[PBEsol on HSE06 geometries] orthorhombic Hf0.5Zr0.5O2(100) on amorphous SiO2, O vacancy with 2 Al in place of Zr and Hf beside it (charge -2; 0.8 Å into the orthorhombic Hf0.5Zr0.5O2 from the interface; nearest its centre are Al at 1.9 Å, O at 1.9 Å and Al at 2.2 Å) in a stack (remark: atoms' shifts narrowly missed their lab check; one small model of the interface; the alloy is an ordered stand-in; includes a wider rearrangement of the stack; atoms move off their sites): initial-state O 1s binding-energy shift caused by the defect (one atom 3.7 Å from the defect's centre, the lower in value of 2 sorts there) = -0.45 eV, initial-state O 1s binding-energy shift caused by the defect (mean over 2 atoms 3.7 Å from the defect's centre, the higher in value of 2 sorts there) = -0.20 eV, initial-state Si 2p binding-energy shift caused by the defect (one atom 3.8 Å from the defect's centre) = -0.37 eV, initial-state Zr 3d binding-energy shift caused by the defect (one atom 4.0 Å from the defect's centre) = -1.36 eV, initial-state Hf 4f binding-energy shift caused by the defect (one atom 4.0 Å from the defect's centre) = -0.18 eV, initial-state Hf 4f binding-energy shift caused by the defect (one atom 4.7 Å from the defect's centre) = -0.35 eV
[PBEsol on HSE06 geometries] HfO2/SiO2/(110) Si heterostructure, O vacancy (charge +2; 4.8 Å into the amorphous HfO2 from the SiO2/HfO2 interface nearest the channel's upper face; nearest its centre are O at 1.7 Å, Hf at 1.9 Å and O at 2.3 Å) in a stack (remark: atoms' shifts narrowly missed their lab check; one small model of the interface; includes a wider rearrangement of the stack): initial-state O 1s binding-energy shift caused by the defect (one atom 3.3 Å from the defect's centre) = 0.35 eV, initial-state O 1s binding-energy shift caused by the defect (one atom 3.4 Å from the defect's centre) = 0.38 eV, initial-state Hf 4f binding-energy shift caused by the defect (one atom 3.4 Å from the defect's centre, the 3rd highest in value of 3 sorts there) = 0.00 eV, initial-state Hf 4f binding-energy shift caused by the defect (one atom 3.4 Å from the defect's centre, the 2nd highest in value of 3 sorts there) = 0.46 eV, initial-state Hf 4f binding-energy shift caused by the defect (one atom 3.4 Å from the defect's centre, the highest in value of 3 sorts there) = 0.71 eV
[PBEsol on HSE06 geometries] bilayer of a-ZrO2 on top of a-Al2O3, O vacancy (charge +2; 4.1 Å into the amorphous ZrO2 from the interface; nearest its centre are O at 1.6 Å, O at 1.7 Å and Zr at 2.2 Å) in a stack (remark: atoms' shifts narrowly missed their lab check; one small model of the interface; includes a wider rearrangement of the stack): initial-state O 1s binding-energy shift caused by the defect (one atom 2.8 Å from the defect's centre) = 0.19 eV, initial-state O 1s binding-energy shift caused by the defect (one atom 2.9 Å from the defect's centre) = 0.15 eV, initial-state O 1s binding-energy shift caused by the defect (one atom 3.2 Å from the defect's centre) = 0.16 eV, initial-state O 1s binding-energy shift caused by the defect (one atom 3.4 Å from the defect's centre, the lower in value of 2 sorts there) = 0.04 eV, initial-state O 1s binding-energy shift caused by the defect (one atom 3.4 Å from the defect's centre, the higher in value of 2 sorts there) = 0.26 eV, initial-state Zr 3d binding-energy shift caused by the defect (one atom 3.6 Å from the defect's centre, the lower in value of 2 sorts there) = 0.10 eV
[PBEsol on HSE06 geometries] a-SiO2-coated a-InGaZnO4 (model structure 2), O vacancy with added 2 F (charge 0; at the interface; nearest its centre are F at 1.0 Å, F at 1.6 Å and Si at 1.8 Å) in a stack (remark: atoms' shifts narrowly missed their lab check; one small model of the interface): initial-state O 1s binding-energy shift caused by the defect (one atom 3.1 Å from the defect's centre) = 0.06 eV, initial-state Zn 2p binding-energy shift caused by the defect (one atom 3.1 Å from the defect's centre) = 0.04 eV, initial-state O 1s binding-energy shift caused by the defect (mean over 2 atoms 3.2 Å from the defect's centre) = -0.06 eV, initial-state O 1s binding-energy shift caused by the defect (mean over 2 atoms 3.4 Å from the defect's centre) = -0.06 eV, initial-state O 1s binding-energy shift caused by the defect (one atom 3.9 Å from the defect's centre) = 0.10 eV, initial-state Si 2p binding-energy shift caused by the defect (one atom 3.9 Å from the defect's centre) = -0.03 eV
[PBEsol on HSE06+D3(BJ) geometries] amorphous HfO2 film on a monolayer of WSe2, O dangling bond (backed by one Hf) (charge -1; 1.0 Å into the amorphous HfO2 from the interface; nearest its centre are O at 0.0 Å, Hf at 1.8 Å and O at 3.0 Å) in a stack (remark: atoms' shifts narrowly missed their lab check; one small model of the interface): initial-state O 1s binding-energy shift caused by the defect (one atom 4.0 Å from the defect's centre) = -0.18 eV, initial-state Hf 4f binding-energy shift caused by the defect (one atom 4.0 Å from the defect's centre) = -0.20 eV, initial-state O 1s binding-energy shift caused by the defect (one atom 4.2 Å from the defect's centre, the lower in value of 2 sorts there) = -0.35 eV, initial-state O 1s binding-energy shift caused by the defect (one atom 4.2 Å from the defect's centre, the higher in value of 2 sorts there) = -0.15 eV
[PBEsol on HSE06 geometries] bilayer of a-Al2O3 on top of a-In3GaZn2O8, O vacancy with added 2 H (charge +4; 2.3 Å into the amorphous In3GaZn2O8 from the interface; nearest its centre are In at 1.6 Å, O at 2.1 Å and O at 2.1 Å) in a stack (remark: atoms' shifts narrowly missed their lab check; one small model of the interface; includes a wider rearrangement of the stack; an unsure alignment; the passivant doesn't stay bonded at the defect; the defect has rebonded away from its first site): initial-state O 1s binding-energy shift caused by the defect (one atom 2.9 Å from the defect's centre, the highest in value of 3 sorts there) = 0.76 eV, initial-state Zn 2p binding-energy shift caused by the defect (one atom 3.0 Å from the defect's centre) = 0.61 eV, initial-state O 1s binding-energy shift caused by the defect (one atom 3.1 Å from the defect's centre) = 0.24 eV, initial-state In 3d binding-energy shift caused by the defect (one atom 3.2 Å from the defect's centre) = 1.05 eV, initial-state O 1s binding-energy shift caused by the defect (one atom 3.3 Å from the defect's centre) = 1.40 eV, initial-state Zn 2p binding-energy shift caused by the defect (one atom 3.4 Å from the defect's centre) = 0.19 eV